compound; symmetry; functional; hole mass in the heaviest direction [mₑ]; density-of-states mass of the holes [mₑ]; holes' distance to the next band at their edge [eV]; holes' least distance to the next band, among the states near their edge [eV]
Mg3O4Zn; Pm-3m, no. 221; r²SCAN; 0.92; 6.54; 1.85; 0.00
aluminium nitride (AlN); -; r²SCAN; 3.67; 1.78; 0.22; 0.13
rutile GeO2; P42/mnm; r²SCAN; 1.88; 1.37; 0.82; 0.72